Calculated properties

TlNi3O6 (C2/m) was studied in PBEsol (remark: without LO-TO splitting), where its highest Γ-point phonon frequency equals 611 1/cm.
Y6GaSn2 (P-62m) was studied in SevenNet-l3i5 (machine-learned potential) (remark: without LO-TO splitting), where its highest Γ-point phonon frequency equals 171 1/cm.
Within PBEsol, Y3Cu4Zn2 (C2/m) (remark: without LO-TO splitting) is found to have a highest Γ-point phonon frequency of 209 1/cm.
Within rVV10, Hf2ZrTiSe8 (C2/m) (remark: without LO-TO splitting) is found to have a highest Γ-point phonon frequency of 238 1/cm.
Rb2TcCl2I4 (C2/m) was studied in MACE-MPA-0 (machine-learned potential) (remark: without LO-TO splitting), where its highest Γ-point phonon frequency equals 269 1/cm.
Ra2YMoO6 (Fm-3m) was studied in PET-MAD-S 1.6 (machine-learned potential) (remark: without LO-TO splitting), where its highest Γ-point phonon frequency equals 654 1/cm.
Within PET-MAD-S 1.6 (machine-learned potential), Pd2SnP (Pnma) (remark: without LO-TO splitting) is found to have a highest Γ-point phonon frequency of 318 1/cm.
Within PET-OMat-S (machine-learned potential), NaAlSe2 (I-42d) (remark: without LO-TO splitting) is found to have a highest Γ-point phonon frequency of 364 1/cm.
Within PET-OMAD-S (machine-learned potential), SrPdP (I41md) (remark: without LO-TO splitting) is found to have a highest Γ-point phonon frequency of 327 1/cm.
Within PBEsol, Na2TlPS4 (I-42m) (remark: without LO-TO splitting) is found to have a highest Γ-point phonon frequency of 524 1/cm.
Within PBEsol, ScTe4 (P4/mcc) (remark: without LO-TO splitting) is found to have a highest Γ-point phonon frequency of 238 1/cm.
PbCd3Se2Te2 (Amm2) was studied in PET-OMat-S (machine-learned potential) (remark: without LO-TO splitting), where its highest Γ-point phonon frequency equals 176 1/cm.